Simulation summary

tetragonal HfNi₅As (space group P4/mmm)
functional: r2SCAN
calculated band gap E_g: 0.00 eV

ZrSe2O6 (space group P-3m1), +3% biaxial strain in the (0001) plane
functional: rev-vdW-DF2
calculated band gap E_g: 3.71 eV

tetragonal Ni₅GaP (space group P4/mmm), ε_biax = +1.6% in the (100) plane
functional: PBEsol
calculated band gap E_g: 0.00 eV

hexagonal lanthanum yttriate (space group P6̄m2), ε_biax = +0.8% in the (0001) plane
functional: LDA
calculated band gap E_g: 1.66 eV

tetragonal VWGe (space group P4/nmm)
functional: r2SCAN
calculated band gap E_g: 0.00 eV

hexagonal Hf₄Al₃ (space group P6/mmm), ε_biax = +4.5% in the (0001) plane
functional: LAK
calculated band gap E_g: 0.00 eV

orthorhombic ordered In₀.₅Ga₀.₅As (space group Imma)
functional: HSE06
calculated band gap E_g: 0.00 eV
experiment: In0.5Ga0.5As (alloy, F-43m): band gap 0.75 eV

monoclinic Cd₄Hg₂SeTe₅ (space group Cm), P = 2 GPa
functional: HSE06
calculated band gap E_g: 0.96 eV

rhombohedral Pt₂Ge₃Se₅ (space group R3̄m), P = 12 GPa
functional: r²SCAN+rVV10
calculated band gap E_g: 0.00 eV

tetragonal carbon dioxide (space group P4₂/mnm), P = 1.5 GPa
functional: HSE06+D3
calculated band gap E_g: 8.40 eV

tetragonal MnAc₂O₄ (space group I4/mmm)
functional: r²SCAN+SOC
calculated band gap E_g: 0.00 eV

zinc-blende molybdenum mononitride
functional: r2SCAN
calculated band gap E_g: 0.00 eV
experiment: MoN (phase not stated): band gap 0 eV (a metal, no gap)

triclinic ordered GaSe₀.₇₅S₀.₂₅ (space group P1), Cm ordering, 39% unlike pairs
functional: r²SCAN+D3(BJ)-ATM
calculated band gap E_g: 1.62 eV

trigonal Cu₂TiN₂ (space group P3̄m1)
functional: mTASK
calculated band gap E_g: 0.00 eV

Sr2Cr3As2O2 (space group I4/mmm), no spin
functional: HSE06
calculated band gap E_g: 0.00 eV

triclinic C₁₂H₄Sb₂Se₂ (space group P1̄)
functional: rVV10
calculated band gap E_g: 0.00 eV